Calculated properties

## Cu<sub>2</sub>BeSnTe<sub>4</sub> (I-42m)
HSE06 results
calculated E<sub>g</sub>: 0.30 eV

## Hf<sub>2</sub>Ti<sub>3</sub>Ga<sub>4</sub> (P2<sub>1</sub>/c), (100) surface
r2SCAN results
vacuum work function: 4.93 eV